DFT results

With PET-OMat-S (machine-learned potential), we obtain for NbW₃C₄ in Imm2, orthorhombic a volume of 10.8 Å³ per atom.
With PET-OMat-S (machine-learned potential), we obtain for Al₅P₂As₃ in I-4m2, tetragonal a volume of 22.4 Å³ per atom.
With r2SCAN+rVV10, we obtain for Be3ZnSTe3 in R3m a volume of 21.6 Å³ per atom.
With PET-OMat-S (machine-learned potential), we obtain for Ga2Al3As4Sb in R3m a volume of 24.9 Å³ per atom.